First-principles data

* IrAu2Zn5 in I4/mmm: r²SCAN enthalpy of formation -0.22 eV per atom
* IrCo4Pt in P-3m1: GGA-PBEsol enthalpy of formation 0.05 eV per atom
* CuAgZnSiSe2Te2 in C2: PET-OMAD-S (machine-learned potential) enthalpy of formation -0.21 eV per atom
* MoCr in Fd-3m: LDA (remark: doubtful: it includes the strain energy of another functional's geometry) enthalpy of formation 0.10 eV per atom
* HfFeNiSi2 in I-4m2: HSE (remark: doubtful: it includes the strain energy of another functional's geometry) enthalpy of formation -0.49 eV per atom
* Ti5Co3Al2 in P4/mmm: BEEF-vdW (remark: doubtful: it includes the strain energy of another functional's geometry) enthalpy of formation -0.36 eV per atom
* SrCuZn2Ga in Imm2: r²SCAN enthalpy of formation -0.26 eV per atom
* PbHg3Se4 in I-42m: MACE-MPA-0 (machine-learned potential) enthalpy of formation -0.24 eV per atom
* Co10CuNi in Cm: WC (remark: doubtful: it includes the strain energy of another functional's geometry) enthalpy of formation 0.03 eV per atom
* V5W4Ru in P4/mmm: HSE (remark: doubtful: it includes the strain energy of another functional's geometry) enthalpy of formation -0.20 eV per atom
* Ta2NbW6Al3 in Immm: GGA-PBEsol enthalpy of formation 0.14 eV per atom
* Fe2CoPt3 in P4/mmm: r²SCAN enthalpy of formation -0.28 eV per atom
* WSnS3Se in Imm2: mBEEF (remark: doubtful: it includes the strain energy of another functional's geometry) enthalpy of formation -0.37 eV per atom
* CsLiTeCl6 in P312: WC (remark: doubtful: it includes the strain energy of another functional's geometry) enthalpy of formation -1.28 eV per atom
* Sr3CaZr4N8 in C2/m: HSE enthalpy of formation -1.16 eV per atom
* NH4At in P-43m: SG4 (remark: doubtful: it includes the strain energy of another functional's geometry) enthalpy of formation -0.47 eV per atom